Relaxed structures from a DFT study of these cases:
- tricarbonyl(trimethylenemethane)ruthenium adsorbed on a full inhibitor layer of 3-hexyne (bound by hexyne → C6H9* + ½ H2; 3.0 per nm²) on bare Pt(111)
- the reaction Ru(tmm)(CO)3 → Ru(tmm)(CO)2* + CO* (Ru(tmm)(CO)3 = tricarbonyl(trimethylenemethane)ruthenium) at a full inhibitor layer of 3-hexyne (bound by hexyne → C6H9* + ½ H2; 3.0 per nm²) on bare Pt(111)
- the reaction Ru(tmm)(CO)3 → C7H5O3Ru* + H* (by C-H scission; Ru(tmm)(CO)3 = tricarbonyl(trimethylenemethane)ruthenium) at a full inhibitor layer of 3-hexyne (bound by hexyne → C6H9* + ½ H2; 3.0 per nm²) on bare Pt(111)
- tricarbonyl(trimethylenemethane)ruthenium adsorbed on a full inhibitor layer of 3-hexyne (bound by hexyne → C6H9* + ½ H2; 3.0 per nm²), less one molecule per cell, on bare Pt(111)
- the reaction Ru(tmm)(CO)3 → Ru(tmm)(CO)2* + CO* (Ru(tmm)(CO)3 = tricarbonyl(trimethylenemethane)ruthenium) at a full inhibitor layer of 3-hexyne (bound by hexyne → C6H9* + ½ H2; 3.0 per nm²), less one molecule per cell, on bare Pt(111)
- the reaction Ru(tmm)(CO)3 → C7H5O3Ru* + H* (by C-H scission; Ru(tmm)(CO)3 = tricarbonyl(trimethylenemethane)ruthenium) at a full inhibitor layer of 3-hexyne (bound by hexyne → C6H9* + ½ H2; 3.0 per nm²), less one molecule per cell, on bare Pt(111)

They can include metastable forms and reference structures, such as a clean host or a free molecule. Learned potentials proposed many of the starting structures, and made any amorphous part.

A slab (C31H42O3Pt100Ru), relaxed in r2SCAN+rVV10 with the first 50 atoms held:
177
Lattice="13.878 0 0 -6.939 12.0187 0 0 0 27.5" pbc="T T F"
Pt 0 1.602 6
Pt 2.776 1.602 6
Pt 5.551 1.602 6
Pt 8.327 1.602 6
Pt 11.102 1.602 6
Pt -1.388 4.006 6
Pt 1.388 4.006 6
Pt 4.163 4.006 6
Pt 6.939 4.006 6
Pt 9.715 4.006 6
Pt -2.776 6.41 6
Pt 0 6.41 6
Pt 2.776 6.41 6
Pt 5.551 6.41 6
Pt 8.327 6.41 6
Pt -4.163 8.814 6
Pt -1.388 8.814 6
Pt 1.388 8.814 6
Pt 4.163 8.814 6
Pt 6.939 8.814 6
Pt -5.551 11.217 6
Pt -2.776 11.217 6
Pt 0 11.217 6
Pt 2.776 11.217 6
Pt 5.551 11.217 6
Pt 1.388 0.801 8.266
Pt 4.163 0.801 8.266
Pt 6.939 0.801 8.266
Pt 9.715 0.801 8.266
Pt 12.49 0.801 8.266
Pt 0 3.205 8.266
Pt 2.776 3.205 8.266
Pt 5.551 3.205 8.266
Pt 8.327 3.205 8.266
Pt 11.102 3.205 8.266
Pt -1.388 5.609 8.266
Pt 1.388 5.609 8.266
Pt 4.163 5.609 8.266
Pt 6.939 5.609 8.266
Pt 9.715 5.609 8.266
Pt -2.776 8.012 8.266
Pt 0 8.012 8.266
Pt 2.776 8.012 8.266
Pt 5.551 8.012 8.266
Pt 8.327 8.012 8.266
Pt -4.163 10.416 8.266
Pt -1.388 10.416 8.266
Pt 1.388 10.416 8.266
Pt 4.163 10.416 8.266
Pt 6.939 10.416 8.266
Pt 11.125 0.016 10.483
Pt 1.413 2.43 10.486
Pt -1.402 2.469 10.472
Pt 9.641 2.455 10.531
Pt 8.253 4.789 10.543
Pt 11.067 4.828 10.507
Pt -1.354 7.211 10.52
Pt 6.916 7.217 10.478
Pt 4.101 7.271 10.538
Pt 0 9.639 10.503
Pt 2.744 9.641 10.532
Pt 5.543 9.604 10.524
Pt 8.323 9.602 10.532
Pt -2.792 9.662 10.492
Pt 2.752 0.046 10.587
Pt 5.489 0.031 10.563
Pt 8.351 0.026 10.569
Pt 4.168 2.419 10.618
Pt 6.897 2.398 10.601
Pt 0.073 4.828 10.552
Pt 2.817 4.837 10.579
Pt 5.508 4.768 10.597
Pt -4.105 7.214 10.553
Pt 1.371 7.23 10.621
Pt -6.905 11.96 10.588
Pt -0.104 1.638 12.666
Pt 11.043 1.709 12.684
Pt 8.25 6.437 12.711
Pt 5.461 6.463 12.711
Pt -1.444 8.875 12.727
Pt -1.426 4.029 12.79
Pt -4.244 8.746 12.782
Pt -0.04 11.291 12.753
Pt 5.555 11.302 12.844
Pt 2.651 1.66 12.921
Pt 8.294 1.681 12.935
Pt 1.275 4.087 12.858
Pt 9.634 4.059 12.926
Pt -2.814 6.461 12.893
Pt 6.805 8.786 12.882
Pt 4.08 8.89 12.894
Pt 2.724 11.346 12.869
Pt 5.497 1.616 12.987
Pt 2.749 6.539 12.971
Pt 0.009 6.55 12.951
Pt 1.315 8.906 12.951
Pt -5.654 11.237 13.043
Pt -2.902 11.273 12.957
Pt 4.088 4.074 13.118
Pt 6.871 4.116 13.064
H -1.398 10.449 13.669
C -1.816 5.051 14.431
C -4.782 9.697 14.423
C 3.596 10.121 14.428
C 4.383 11.267 14.445
C 1.962 2.754 14.481
C 2.651 3.969 14.534
C -1.272 6.326 14.497
C -4.101 10.899 14.56
C 5.765 1.318 14.918
C 6.844 8.749 14.946
C 8.271 1.492 14.97
H 0.26 1.581 14.973
C 9.789 4.456 14.956
C 6.882 4.749 14.959
C 3.001 6.397 15.01
C 1.304 9.273 14.99
H 8.515 0.43 15.124
H 9.467 5.487 15.072
H 4.072 6.469 15.208
H 6.205 9.574 15.244
H 0.593 10.088 15.152
H 11.78 1.168 15.251
H 6.423 7.811 15.303
H 4.996 0.767 15.436
H 9.059 2.075 15.442
C 11.211 4.353 15.445
O 7.379 5.742 15.375
H -1.238 8.258 15.411
C 8.268 8.967 15.442
C 1.019 2.17 15.509
H 11.527 3.311 15.522
H 9.107 3.823 15.518
C 2.412 5.101 15.498
H 2.494 7.231 15.478
H 0.916 8.379 15.471
C 2.683 9.67 15.521
C 11.483 0.179 15.614
C 6.948 1.636 15.615
H 1.333 5.221 15.581
H 8.746 7.998 15.618
Ru 5.498 3.417 15.713
C -1.443 7.225 15.701
H 3.301 0.546 15.803
C -3.883 11.512 15.906
H -0.193 3.91 15.954
H -2.503 7.197 15.986
H 3.169 8.841 16.046
H 10.519 0.301 16.121
H 1.584 1.435 16.082
H -1.859 10.736 16.116
H 6.559 11.589 16.131
H 2.579 10.475 16.263
H -2.571 4.809 16.441
H 8.259 9.508 16.4
C 0.325 3.113 16.482
H 2.783 4.858 16.501
H -4.82 11.464 16.475
C 5.582 11.678 16.611
C 4.079 2.67 16.737
H 0.476 6.84 16.667
C -2.796 10.76 16.678
C 6.814 2.155 16.942
C 5.27 4.883 16.854
C -0.588 6.829 16.905
H -3.098 9.727 16.861
H -0.418 2.547 17.049
H 5.302 10.697 17
H 1.018 3.556 17.196
H -0.831 5.828 17.265
H 7.706 2.586 17.388
H 12.61 0.345 17.455
O 3.367 2.37 17.595
H -2.613 11.241 17.642
H 6.162 1.661 17.655
O 5.181 5.709 17.65
H -0.754 7.531 17.725

A slab (C31H42O3Pt100Ru), relaxed in r2SCAN+rVV10 with the first 50 atoms held:
177
Lattice="13.878 0 0 -6.939 12.0187 0 0 0 27.5" pbc="T T F"
Pt 0 1.602 6
Pt 2.776 1.602 6
Pt 5.551 1.602 6
Pt 8.327 1.602 6
Pt 11.102 1.602 6
Pt -1.388 4.006 6
Pt 1.388 4.006 6
Pt 4.163 4.006 6
Pt 6.939 4.006 6
Pt 9.715 4.006 6
Pt -2.776 6.41 6
Pt 0 6.41 6
Pt 2.776 6.41 6
Pt 5.551 6.41 6
Pt 8.327 6.41 6
Pt -4.163 8.814 6
Pt -1.388 8.814 6
Pt 1.388 8.814 6
Pt 4.163 8.814 6
Pt 6.939 8.814 6
Pt -5.551 11.217 6
Pt -2.776 11.217 6
Pt 0 11.217 6
Pt 2.776 11.217 6
Pt 5.551 11.217 6
Pt 1.388 0.801 8.266
Pt 4.163 0.801 8.266
Pt 6.939 0.801 8.266
Pt 9.715 0.801 8.266
Pt 12.49 0.801 8.266
Pt 0 3.205 8.266
Pt 2.776 3.205 8.266
Pt 5.551 3.205 8.266
Pt 8.327 3.205 8.266
Pt 11.102 3.205 8.266
Pt -1.388 5.609 8.266
Pt 1.388 5.609 8.266
Pt 4.163 5.609 8.266
Pt 6.939 5.609 8.266
Pt 9.715 5.609 8.266
Pt -2.776 8.012 8.266
Pt 0 8.012 8.266
Pt 2.776 8.012 8.266
Pt 5.551 8.012 8.266
Pt 8.327 8.012 8.266
Pt -4.163 10.416 8.266
Pt -1.388 10.416 8.266
Pt 1.388 10.416 8.266
Pt 4.163 10.416 8.266
Pt 6.939 10.416 8.266
Pt 2.749 0.03 10.527
Pt 1.392 2.43 10.48
Pt 9.625 2.414 10.534
Pt 12.453 2.462 10.476
Pt 2.782 4.841 10.522
Pt 11.046 4.819 10.53
Pt -1.361 7.166 10.524
Pt 4.109 7.246 10.532
Pt 6.952 7.188 10.497
Pt -2.785 9.63 10.502
Pt 0.011 9.607 10.498
Pt 2.743 9.616 10.53
Pt 5.558 9.568 10.508
Pt 8.338 9.569 10.537
Pt 4.169 12.008 10.468
Pt 6.929 11.973 10.503
Pt 5.508 0.013 10.581
Pt 8.353 0.015 10.601
Pt 4.177 2.383 10.556
Pt 6.909 2.359 10.645
Pt 5.537 4.743 10.567
Pt 0.044 4.8 10.59
Pt 8.269 4.763 10.578
Pt 1.366 7.207 10.635
Pt -4.102 7.231 10.653
Pt -0.109 1.587 12.663
Pt 11.024 1.601 12.668
Pt 5.483 6.439 12.701
Pt -1.38 8.831 12.702
Pt 2.615 1.56 12.822
Pt -1.476 3.944 12.831
Pt 4.056 4.053 12.825
Pt 8.258 6.367 12.792
Pt -5.653 11.198 12.796
Pt -0.06 11.196 12.755
Pt 5.555 11.242 12.787
Pt 9.615 3.924 12.916
Pt 1.255 4.034 12.916
Pt 4.11 8.837 12.861
Pt 6.837 8.754 12.894
Pt -2.834 11.173 12.88
Pt 2.734 11.253 12.877
Pt -2.789 6.407 12.967
Pt 0.034 6.476 12.97
Pt 2.758 6.486 12.995
Pt -4.202 8.776 13.016
Pt 1.342 8.848 12.984
Pt 8.208 1.539 13.111
Pt 5.373 1.562 13.06
Pt 6.816 4.036 13.077
H 9.538 7.095 13.815
C 2.127 2.662 14.432
C 2.832 3.862 14.406
C -1.914 5.052 14.431
C 3.719 10.068 14.44
C -5.002 10.252 14.42
C -1.159 6.216 14.539
C -3.616 10.333 14.537
C 4.589 11.135 14.497
C 9.956 3.666 14.936
C 6.791 4.535 14.95
C 4.97 1.408 14.983
C 3.065 6.282 15.031
C 6.947 8.74 14.962
C 1.463 9.224 15.017
C 8.188 1.183 15.066
H 10.243 2.623 15.067
H -1.026 9.717 15.065
H 4.038 6.73 15.244
H 7.331 7.755 15.217
H 0.875 10.126 15.168
H -0.626 2.602 15.264
H 12.918 0.373 15.422
H 9.011 3.819 15.442
H 5.939 8.836 15.369
H 1.287 1.033 15.515
Ru 6.621 2.449 15.502
C 11.027 4.575 15.49
C 3.012 4.837 15.511
H 2.282 6.874 15.496
H 0.999 8.394 15.545
C 2.867 9.494 15.521
C 7.887 9.832 15.468
C 11.904 0.028 15.633
H 11.284 0.926 15.566
O 4.074 0.96 15.605
O 6.817 5.527 15.574
H -0.799 8.023 15.577
O 8.912 0.513 15.72
C 1.443 2.104 15.658
H 7.323 10.726 15.75
C -1.174 7.035 15.791
H -1.152 11.29 15.787
H 3.349 8.586 15.892
C -2.953 10.094 15.867
C -1.458 10.256 15.907
C 0.13 2.782 16.031
H 3.957 4.572 16.019
H 10.572 5.453 15.965
H 0.251 3.862 16.112
H -2.216 7.159 16.11
H -3.23 9.081 16.184
H -2.281 4.052 16.271
H 2.216 4.696 16.254
H -5.47 9.488 16.371
H 2.806 10.192 16.36
H 2.155 2.206 16.484
H 0.659 6.222 16.627
H -3.434 10.778 16.576
H -1.033 9.871 16.838
C -0.368 6.42 16.935
H -0.234 2.398 16.989
C 5.352 3.134 16.992
C 4.897 11.471 17.048
H 5.276 10.448 17.091
H 4.42 2.613 17.231
C 7.762 3.256 17.325
H 7.787 4.336 17.332
H -0.802 5.483 17.284
H 5.639 0.631 17.447
C 6.57 1.175 17.365
H 3.882 11.479 17.443
H 7.486 0.617 17.52
H 8.692 2.727 17.503
C 6.545 2.588 17.585
H 12.452 0.063 17.711
H -0.339 7.112 17.78

A slab (C31H42O3Pt100Ru, net moment 0.8 μB), relaxed in r2SCAN+rVV10 with the first 50 atoms held:
177
Lattice="13.878 0 0 -6.939 12.0187 0 0 0 27.5" pbc="T T F"
Pt 0 1.602 6
Pt 2.776 1.602 6
Pt 5.551 1.602 6
Pt 8.327 1.602 6
Pt 11.102 1.602 6
Pt -1.388 4.006 6
Pt 1.388 4.006 6
Pt 4.163 4.006 6
Pt 6.939 4.006 6
Pt 9.715 4.006 6
Pt -2.776 6.41 6
Pt 0 6.41 6
Pt 2.776 6.41 6
Pt 5.551 6.41 6
Pt 8.327 6.41 6
Pt -4.163 8.814 6
Pt -1.388 8.814 6
Pt 1.388 8.814 6
Pt 4.163 8.814 6
Pt 6.939 8.814 6
Pt -5.551 11.217 6
Pt -2.776 11.217 6
Pt 0 11.217 6
Pt 2.776 11.217 6
Pt 5.551 11.217 6
Pt 1.388 0.801 8.266
Pt 4.163 0.801 8.266
Pt 6.939 0.801 8.266
Pt 9.715 0.801 8.266
Pt 12.49 0.801 8.266
Pt 0 3.205 8.266
Pt 2.776 3.205 8.266
Pt 5.551 3.205 8.266
Pt 8.327 3.205 8.266
Pt 11.102 3.205 8.266
Pt -1.388 5.609 8.266
Pt 1.388 5.609 8.266
Pt 4.163 5.609 8.266
Pt 6.939 5.609 8.266
Pt 9.715 5.609 8.266
Pt -2.776 8.012 8.266
Pt 0 8.012 8.266
Pt 2.776 8.012 8.266
Pt 5.551 8.012 8.266
Pt 8.327 8.012 8.266
Pt -4.163 10.416 8.266
Pt -1.388 10.416 8.266
Pt 1.388 10.416 8.266
Pt 4.163 10.416 8.266
Pt 6.939 10.416 8.266
Pt 2.747 0.028 10.529
Pt 1.393 2.429 10.481
Pt 9.625 2.413 10.533
Pt 12.453 2.463 10.475
Pt 2.782 4.839 10.518
Pt 11.049 4.82 10.529
Pt -1.363 7.167 10.523
Pt 4.111 7.242 10.534
Pt 6.953 7.185 10.498
Pt -2.788 9.629 10.505
Pt 0.01 9.606 10.5
Pt 2.745 9.613 10.529
Pt 5.56 9.565 10.507
Pt 8.337 9.567 10.537
Pt 4.171 12.007 10.467
Pt 6.93 11.972 10.504
Pt 5.506 0.008 10.584
Pt 8.352 0.01 10.601
Pt 4.18 2.375 10.562
Pt 6.912 2.35 10.632
Pt 5.537 4.74 10.565
Pt 0.043 4.799 10.59
Pt 8.269 4.764 10.574
Pt 1.364 7.206 10.632
Pt -4.105 7.229 10.657
Pt -0.114 1.585 12.662
Pt 11.026 1.6 12.67
Pt 5.485 6.429 12.703
Pt -1.383 8.832 12.703
Pt 2.607 1.554 12.825
Pt -1.479 3.942 12.835
Pt 4.057 4.048 12.819
Pt 8.253 6.351 12.806
Pt -5.655 11.189 12.8
Pt -0.066 11.197 12.759
Pt 5.557 11.236 12.785
Pt 9.614 3.931 12.908
Pt 1.251 4.036 12.913
Pt 6.838 8.742 12.894
Pt 4.113 8.831 12.861
Pt -2.837 11.178 12.887
Pt 2.741 11.242 12.869
Pt -2.789 6.407 12.965
Pt 0.033 6.479 12.967
Pt 2.756 6.483 12.984
Pt -4.202 8.77 13.015
Pt 1.342 8.85 12.984
Pt 8.218 1.534 13.098
Pt 5.365 1.566 13.079
Pt 6.819 4.022 13.06
H 9.527 7.099 13.817
C 2.119 2.661 14.43
C 2.825 3.859 14.395
C -1.914 5.058 14.431
C 3.727 10.065 14.441
C -5.004 10.235 14.422
C -1.156 6.22 14.537
C -3.619 10.337 14.54
C 4.606 11.125 14.5
C 9.926 3.714 14.933
C 8.253 1.159 15.042
C 4.961 1.454 15.015
C 6.625 4.439 14.971
C 3.048 6.283 15.02
C 6.95 8.71 14.962
C 1.467 9.229 15.016
H 10.163 2.664 15.095
H -1.03 9.711 15.061
H 4.012 6.744 15.244
H 7.332 7.721 15.214
H 0.882 10.132 15.167
H -0.635 2.605 15.258
H 12.953 0.342 15.424
H 8.976 3.926 15.408
H 5.943 8.805 15.371
H 1.28 1.038 15.524
Ru 6.662 2.413 15.505
C 11.025 4.587 15.49
C 3.016 4.837 15.502
H 2.25 6.862 15.478
H 1.001 8.401 15.546
C 2.873 9.492 15.52
C 7.892 9.801 15.471
C 11.932 0.017 15.632
H 11.33 0.928 15.553
O 4.062 1.013 15.64
O 6.546 5.448 15.574
H -0.788 8.027 15.576
O 8.973 0.489 15.699
C 1.433 2.112 15.66
H -1.154 11.301 15.743
C -1.171 7.041 15.789
H 7.326 10.69 15.765
H 3.349 8.58 15.887
C -2.952 10.107 15.867
C -1.456 10.269 15.894
C 0.119 2.79 16.026
H 3.97 4.595 15.984
H 10.597 5.469 15.983
H 0.239 3.87 16.101
H -2.214 7.175 16.102
H -3.228 9.099 16.198
H -2.288 4.039 16.258
H 2.235 4.689 16.258
H 8.42 9.451 16.368
H 2.816 10.186 16.362
H 2.142 2.22 16.487
H 0.652 6.218 16.636
H -3.428 10.8 16.572
H -1.024 9.908 16.83
C -0.376 6.422 16.938
H -0.248 2.41 16.984
C 5.461 3.14 17.11
H 5.275 10.445 17.103
C 4.906 11.472 17.05
C 6.591 1.101 17.338
H 4.44 2.837 17.317
C 7.857 3.152 17.299
H 7.902 4.233 17.338
H -0.818 5.488 17.284
H 5.642 0.592 17.438
H 8.782 2.603 17.431
H 3.888 11.491 17.436
H 7.49 0.509 17.463
C 6.634 2.503 17.599
H 12.462 0.062 17.715
H -0.348 7.115 17.782
